crystal  symmetry  case  theory  remark  result
CH3CH(C)CH3* → CH3C(C)CH3* + H* step on the Al-terminated γ-TiAl(110) slab  -  -  r²SCAN+rVV10//rev-vdW-DF2  not checked against measurements; the slab's lower magnetic state isn't used  reaction energy E_rxn, non-interacting separate adsorbates 0.02 eV
H_O (one H on an O site) in amorphous In-Ga-Zn oxide with In:Ga:Zn = 1:2:1  -  Ga-bound H in charge state +1, bond length 1.54 Å, min. H···O separation 2.57 Å  DFT (r2SCAN)  a learned potential made the glass; this method's wavenumbers just missed their lab check  highest H vibrational frequency in the harmonic approximation 1957 cm⁻¹; Bader charge of H -0.39 e
(0001) surface of β-Si3N4 covered by 6.0 NH2 and 6.0 NH per nm²  -  reaction N-H* + N-SiH2Cl* → (N)2SiH2* + HCl (later ligand exchange; following N-H* + SiH2Cl2 → N-SiH2Cl* + HCl; the grafted Si is bonded to one NH of the surface), surface cell area 1.50 nm²  transition-state theory on rev-vdW-DF2//r²SCAN+rVV10  r2SCAN+rVV10 missed its lab check on barriers; may be largely strain; the products lie above the transition state  log₁₀ of the first-order rate constant for barrier crossing at 100 °C, in s⁻¹ -10.8; log₁₀ of the first-order rate constant for barrier crossing at 200 °C, in s⁻¹ -6.0; log₁₀ of the first-order rate constant for barrier crossing at 300 °C, in s⁻¹ -2.9; log₁₀ of the first-order rate constant for barrier crossing at 400 °C, in s⁻¹ -0.7
a 4-layer stack of InSe in AbbA BccB CaaC BccB stacking  -  sites lettered from the bottom, anions in capitals  rev-vdW-DF2  not checked against measurements  interlayer gap d between layers 1 and 2 from the bottom, measured between facing atomic planes 3.011 Å; interlayer gap d between layers 2 and 3 from the bottom, measured between facing atomic planes 3.008 Å; interlayer gap d between layers 3 and 4 from the bottom, measured between facing atomic planes 3.011 Å
c-Si  -  substitutional W (WSi), total spin moment of 2 μB in the 0 charge state and 1 μB in the -1 charge state  hybrid DFT (HSE06)  -  ΔQ (0/-1) 0.61 amu^½ Å; maximum displacement of any atom between the q = 0 and q = -1 geometries 0.04 Å
benzaldehyde adsorbed on amorphous SiO2 with 2.1 OSiMe3 and 2.1 OH per nm²  -  coverage 0.69 per nm², reacted: C8H9O (with CH3 from the surface, on Si)  r²SCAN+rVV10  not checked against measurements; one small patch, and a learned potential made the glass; the surface is metastable, as it has a lower form; other products may be lower  reactive adsorption energy from the gas (negative if exothermic) -1.85 eV
the (30-34)[1-210] symmetric tilt grain boundary in hcp Ti  -  -  DFT (r2SCAN)  this method missed its lab check  grain-boundary energy γGB 0.67 J m⁻²; V_exc per unit area 0.06 Å
Co  Fm-3m  free-standing 0.48 nm diameter [100] nanowire, 6 atoms per repeat, 300 K, current along the wire  r²SCAN on rescaled PBEsol geometries  not checked against measurements  ballistic conductance 3.62 G₀; ballistic Landauer conductance per cross-sectional area G/A 1.52 ×10¹⁵ S/m²; ballistic conductance per area normalized to the bulk value 1.21; (σ/τ)/(σ/τ)_bulk at equal constant τ 1.20; majority-spin fraction of the ballistic conductance 54 %
reaction RuCp2* + O* → Ru(cyclo[CCHCHCHCH])(Cp)* + OH* on Ru(0001) precovered with 10.1 O per nm²  -  1.59 nm² surface supercell  RPBE//rev-vdW-DF2  includes a transfer of charge that depends on the cell, and is probably overstated  energy barrier measured from the isolated adsorbed reactants 2.45 eV
Si-doped polar orthorhombic HfO2 (Pca2₁) with Si on 6.25% of cation sites  -  (111) film, biaxial strain ε = -1%, one quasi-random cation arrangement in a Hf30Si2O64 cell  DFT (LDA)  not checked against measurements  a-axis lattice parameter 5.205 Å; lattice parameter b 4.927 Å; c 4.959 Å
the Al vacancy on Al-terminated fluorite PtAl2(111)  -  ideal cut, lowest-energy termination  DFT (r2SCAN)  not checked against measurements  effective formation energy, measured from the perfectly stoichiometric bulk crystal at 300 °C 1.09 eV
Ga2O3 in the amorphous state  -  O atom (bonded to 3 Ga; 3.47 Å from the defect) at an O vacancy holding two H (charge +2; as one H on metal and a hydroxyl; the missing O was bonded to 4 Ga; nearest metals Ga at 1.8 Å, Ga at 2.1 Å, Ga at 2.2 Å, Ga at 2.4 Å and Ga at 3.3 Å)  DFT (r2SCAN)  such values missed their lab check; a learned potential made the glass  nuclear quadrupole coupling constant C_Q of ¹⁷O 3.64 MHz; ηQ 0.54
gaseous SbH2Et⁻  -  doublet, anion of: ethyldihydridoantimony  ωB97X-D3(BJ)  the ion is at best metastable  maximum Hirshfeld spin population on a single terminal H atom bonded to the central Sb 0.15; Hirshfeld spin pop. on Et 0.28
OZn  P6_3mc, hexagonal  magnesium on the zinc site at the (10-10) inversion domain boundary (IDB*), defect charge of 0  PBEsol on r²SCAN geometries  not checked against measurements  E_seg at the site nearest the fault plane, negative for binding -0.006 eV; ΔE_seg (most favorable site near the fault, negative = segregation favored) -0.012 eV
hydrogen interstitial (H_i) in a-In-Ga-Zn-O with In:Ga:Zn = 10:1:1  -  average over samples  HISS + transition-state theory with r²SCAN prefactors  a learned potential made the glass; the activation energy is too high, to judge by measurements  base-10 logarithm of the defect diffusivity in cm²/s at 100 °C, Fermi energy at the conduction band edge, with trapping at charge -1 -22.6; base-10 logarithm of the defect diffusivity in cm²/s at 200 °C, Fermi energy at the conduction band edge, with trapping at charge -1 -17.9; base-10 logarithm of the defect diffusivity in cm²/s at 300 °C, Fermi energy at the conduction band edge, with trapping at charge -1 -14.9; base-10 logarithm of the defect diffusivity in cm²/s at 400 °C, Fermi energy at the conduction band edge, with trapping at charge -1 -12.8
a free-standing (101) film of 6 cation layers cut from rutile (P42/mnm) GeO2  -  2×1 cell, with 2 H2O taken up on each face per 46 Å² cell  r²SCAN+rVV10  this method missed its lab check  E_surf (mean of both faces, relative to the crystal and free H2O at 0 K) 0.7 J m⁻²; E_ads per H2O on the clean slab (negative if exothermic) -1.949 eV
C2H4(a) → 2 CH2(a) over the Al/Rh-terminated RhAl(110) facet  -  -  rev-vdW-DF2  -  r‡(C–C), breaking bond 2.10 Å; rigid-slab imaginary frequency at the first-order saddle point, given as a positive number 488 cm⁻¹; q_ads(TS), net Bader charge -0.98 e; change in forward activation energy on including zero-point energy -0.14 eV
WO3(001) (monoclinic, clean surface)  -  ordered monolayer of the phosphonic acid C10H6F17O3P (R-PO(OH)2 → RPO3H* + H*, R = 1H,1H,2H,2H-perfluorodecyl, H* on a surface anion), 3.69 molecules/nm², 2 per cell  optB88-vdW on rev-vdW-DF2 geometries  not checked against measurements; protons moved, so the layer isn't quite the equation's product  energy change per molecule on reaction of the gas with the uncoated surface (negative if energy is released) -3.26 eV
clean (111) surface of rhodium  -  surface Rh atom (bonded to H and 9 Rh, and to Al of the adsorbate; 0.1 Å above the adsorbate-free surface's top heavy atom) beside reacted AlHMe2 (split into C2H6Al (on Rh) and H (on Rh)), adsorbate coverage of 1.01 per nm²  PBEsol ΔSCF on r²SCAN+rVV10 geometries  its lab check passed, but had no case like this; other products may be lower  BE(Rh 3d5/2) relative to the Fermi edge with single-line experimental calibration 306.86 eV; XPS chemical shift of Rh 3d5/2 from the substrate component -0.36 eV
substitutional nitrogen impurity (N_O) in amorphous In-Ga-Zn-O of composition In:Ga:Zn = 2:1:1  -  site: O, original bonds: O–Ga 1.83 Å, O–Ga 1.84 Å, O–Zn 2.03 Å  HISS  a learned potential made the glass; not checked against measurements, and a related check on crystals missed; one site in one model  charge-state transition level (+/−) under the CBM 1.23 eV; charge-state transition level (+/−) referenced to the VBM 2.16 eV
the reaction Mo((CH3)3CN)2(N(CH3)2)2* → Mo((CH3)3CN)(N(CH3)2)2* + (CH3)3CN* on Mo(110) precovered with 1.1 (CH3)3CN per nm²  -  1.75 nm² cell  r²SCAN+rVV10//rev-vdW-DF2  the same calculation in rev-vdW-DF2 missed its lab check on clean surfaces' barriers; an adsorbed state may be short-lived; only an estimate, as no saddle converged  ETS − EIS, with the adsorbed reactant as initial state 0.57 eV
sp²-bonded amorphous BN  -  one Ar atom, passing through the bottleneck of one cell (ring of 8 B and 8 N), centred 2.03 Å from the nearest atom of the undeformed glass, tightest contact Ar to B at 2.45 Å  PBE0-D3(BJ) on r²SCAN+rVV10 geometries  not checked against measurements; the glass is a bond-switching model  bottleneck energy of the easiest permeation path through the glass, relative to the permeant in vacuum 1.99 eV; diffusion activation energy ED (maximum along the most favourable pathway through the glass, measured from the most stable site) 1.84 eV
layered Ruddlesden-Popper perovskite Sr3Hf2O7  -  (001)-oriented film under -2% biaxial strain, space group C2/c, axes of the ideal Ruddlesden-Popper cell with a ≤ b  DFT (PBEsol)  the same calculation in r2SCAN+rVV10 missed its lab check; r2SCAN+rVV10 missed a lab check of how strain shifts anatase's soft mode  soft-mode frequency along the a axis 101 cm⁻¹; frequency of the soft mode polarized along b 101 cm⁻¹; soft-mode frequency along the c axis 249 cm⁻¹; ratio of the soft-mode dielectric strength to the ionic permittivity along a 0.31; soft-mode fraction of the ionic dielectric constant along b 0.31; ratio of the soft-mode dielectric strength to the ionic permittivity along c 0.37
Sc-doped m-HfO2 (P21/c), 18.8 cat% Sc, with 4.69% compensating O vacancies  -  stress-free, Hf26Sc6O61 SQS supercell, one configuration  DFT (PBEsol)  not checked against measurements  ε∞ (mean) 4.82